Computed values

Task: estimate the r²SCAN result for Mo4RhPt3 intermetallic in Amm2.
Answer: density of states within about 0.2 eV of the Fermi level 0.556 states/eV per atom

Q: What does HISS+SOC give for KCP in Cc?
A: The electron effective mass is 0.92 electron masses.